{"formula": "the gas-phase dissociative electron attachment e⁻ + Hf(NMe2)3(SMe) → Hf(NMe2)2(SMe)⁻ + NMe2", "xc": "PBE0-D3(BJ)//ωB97X-D3(BJ)", "remark": "not checked against measurements", "Eth (thermochemical, 0 K) [eV]": 3.85}
{"formula": "the gas-phase dissociative electron attachment e⁻ + Ni(OH)(dmamp) → Ni(dmamp)⁻ + OH", "case": "dmamp: 1-dimethylamino-2-methyl-2-propoxo", "xc": "ωB97M-V//ωB97X-D3(BJ)", "remark": "not checked against measurements; a ground state's spin is unsure", "Eth (thermochemical, 0 K) [eV]": 3.89}
{"formula": "the gas-phase dissociative ionization e⁻ + SbCl3(NMe3) → SbCl2(NMe3)⁺ + Cl + 2 e⁻", "xc": "PBE0-D3(BJ)//ωB97X-D3(BJ)", "remark": "not checked against measurements", "Eth (thermochemical, 0 K) [eV]": 9.49}
{"formula": "gas-phase ion-pair formation e⁻ + AsMe2(NEtMe) → AsMe2⁻ + NEtMe⁺ (rearranged) + e⁻", "xc": "CCSD(T)//ωB97X-D3(BJ)", "remark": "not checked against measurements", "Eth (thermochemical, 0 K) [eV]": 6.99}
{"formula": "gas-phase ion-pair formation e⁻ + Rh(Me-amd) → Rh⁺ + Me-amd⁻ + e⁻", "case": "Me-amd: N,N'-dimethylacetamidinato", "xc": "CCSD(T)//ωB97X-D3(BJ)", "remark": "not checked against measurements; a ground state's spin is unsure; spin-contaminated; an atom's spin-orbit lowering may be too small", "Eth (thermochemical, 0 K) [eV]": 8.72}
{"formula": "gas-phase ion-pair formation e⁻ + MnCp(CO)(NH3) → MnCp(NH3)⁻ (as loosely held pieces) + CO⁺ + e⁻", "xc": "B2GP-PLYP-D3(BJ)//ωB97X-D3(BJ)", "remark": "not checked against measurements; a ground state's spin is unsure; spin-contaminated", "Eth (thermochemical, 0 K) [eV]": 13.90}
{"formula": "gas-phase dissociative electron attachment e⁻ + AsH(OiPr)2 → As(OiPr)2 + H⁻", "xc": "ωB97M-V//ωB97X-D3(BJ)", "remark": "not checked against measurements", "Eth (thermochemical, 0 K) [eV]": 2.12}
{"formula": "gas-phase ion-pair dissociation e⁻ + HfF₄(PH₃) → HfF₃(PH₃)⁺ + F⁻ + e⁻", "xc": "CCSD(T)//ωB97X-D3(BJ)", "remark": "not checked against measurements", "Eth (thermochemical, 0 K) [eV]": 9.73}